## rutile GeO2 (space group P42/mnm), vanadium (V, which isn't a vacancy) on Ge's site, charge -1, spin 1, about D2h symmetry, nucleus: Ge with 6 O at 1.85 to 1.93 Å, 3.42 Å from the atom with the most spin, mean of 4 alike
r2SCAN on HSE06 geometries results
e²qQ/h of ⁷³Ge: 10.4 MHz
local spin population from Voronoi analysis: 0.003 electrons